Calculated properties

Compound & Space group & Theory & Electron-phonon coupling constant λ & Electrons' mean free path at 300 K [nm] \\
\hline
cubic Ir$_{7}$Cu & Fm-3m & r²SCAN & 0.626 & 4.030 \\
TiTa2Ru & Immm & r²SCAN & 0.260 & 12.37 \\